MoN$_{2}$Zr (space group No. 187) was studied in PW91, where its theoretical band gap equals 0.00 eV. Within DFT-PBE, HfN$_{4}$TiZr$_{2}$ (space group No. 25) (2/2 SL) is found to have a density of states within about 0.4 eV of the Fermi level of 0.295 states/eV per atom. A nanosheet of Ge$_{2}$S$_{5}$SbSc was studied in r2SCAN+rVV10 (remark: doubtful), where its ionization potential equals 6.52 eV. A sheet of WSe2 (two layers, parallel, Se over a hollow) was studied in DFT (LDA), where its binding energy of the two layers equals 0.201 J/m². Within PET-OMAD-S (machine-learned potential), CPb$_{2}$Sn (space group No. 115) is found to have a formation energy of 0.93 eV per atom. Cu$_{4}$O$_{2}$SSe (space group No. 3) (1/1 SL) was studied in MACE-MPA-0 (machine-learned potential) (remark: doubtful), where its shear modulus (Hill average) equals 10.09 GPa, its Young's modulus (Hill average) equals 29.11 GPa, its Poisson's ratio (Hill average) equals 0.443, its longitudinal speed of sound in a polycrystal equals 4.189 km/s, its transverse speed of sound in a polycrystal equals 1.339 km/s and its elastic Debye temperature equals 185.5 K. Within PBE+D3, a nanosheet of cadmium dibromide (double layer, interlayer rotation 180°, Br over a subsurface Br site) is found to have an electron affinity of 4.16 eV. Within SevenNet-0 (machine-learned potential), CuHgLi$_{2}$Sb$_{2}$ (space group No. 156) (4/4 SL) is found to have a volume of 21.5 Å³ per atom. WMoSe2S2 (space group P-6m2) (2 + 2 superlattice) was studied in optB86b-vdW, where its mean electron effective mass equals 0.64 electron masses. Co$_{4}$Pd (space group No. 12) was studied in optB86b-vdW, where its net magnetic moment equals 1.39 μB per atom. Within DFT-r2SCAN, MgN$_{4}$Si$_{2}$Sn (space group No. 8) is found to have a density of 4.423 g/cm³, a mean distance to the nearest neighbour of 1.831 Å, a lattice constant a of 8.622 Å, a lattice constant b of 5.414 Å, a lattice constant c of 4.911 Å and a β of the conventional cell of 123.3 °. Within DFT (LDA), a sheet of Ge2SbBiSe5 (two layers, turned 180°, Se over Sb) is found to have a theoretical band gap of 0.30 eV. AsGaInN (space group No. 25) was studied in MACE-MPA-0 (machine-learned potential) (remark: doubtful: it relaxed to a cell whose proportions differ from the given one's by over 8%), where its shear modulus (Hill average) equals 21.67 GPa and its Young's modulus (Hill average) equals 59.31 GPa. A nanosheet of BiBrInP (bilayer, 180° twist, Bi on top of Br) was studied in r2SCAN+D3(BJ) (remark: doubtful), where its work function equals 4.97 eV. A nanosheet of tin(IV) oxide (parallel bilayer, O-on-O stacking) was studied in PBE+D3(BJ), where its lattice constant a equals 3.213 Å, its mean distance to the nearest neighbour equals 2.116 Å, its height between the outermost atoms equals 7.241 Å and its spacing of the two layers' centres equals 5.206 Å. Within PET-OMAD-S (machine-learned potential), Ge$_{2}$PbSi (space group No. 156) is found to have a shear modulus (Hill average) of 26.12 GPa, a Young's modulus (Hill average) of 67.24 GPa, an elastic constant C11 of 88.42 GPa, an elastic constant C12 of 37.65 GPa, an elastic constant C13 of 28.02 GPa and an elastic constant C33 of 109.4 GPa. Within r2SCAN+D3(BJ), a nanosheet of gallium monosulfide (180°-twisted bilayer with S in the hollow position) is found to have an ionization potential of 6.23 eV. A nanosheet of Cr$_{2}$S$_{2}$Se was studied in LDA (VWN) (remark: doubtful: the cells may be in different spin or electronic states, so their differences needn't come from the stated change), where its density of states within about 0.2 eV of the Fermi level equals 0.945 states/eV per atom, its spin polarisation near the Fermi level equals 11.88 % and its largest spin moment on one atom equals 2.189 μB. CoCu (space group No. 123) (1/1 SL) was studied in DFT-PBE, where its formation energy equals 0.17 eV per atom. A nanosheet of SeTeV (bilayer, parallel stacking, Se above a hollow site) was studied in DFT-PBE (remark: doubtful), where its density of states within about 0.2 eV of the Fermi level equals 0.378 states/eV per atom and its spin polarisation near the Fermi level equals -21.01 %. Within HSE06@PBE, a sheet of MoSe2 (two layers, parallel, Se over a hollow) is found to have a theoretical smallest direct gap of 2.054 eV. Within DFT-PBEsol, BiLuPSc (space group No. 11) (2/2 SL) is found to have a volume of 22.9 Å³ per atom. FeCoNi (space group I4mm) was studied in r2SCAN+rVV10, where its density of states within about 0.4 eV of the Fermi level equals 0.782 states/eV per atom, its spin polarisation near the Fermi level equals -64.97 % and its largest spin moment on one atom equals 2.823 μB. NiPd (space group No. 129) (4/4 SL) was studied in MACE-MPA-0 (machine-learned potential), where its formation energy equals 0.02 eV per atom.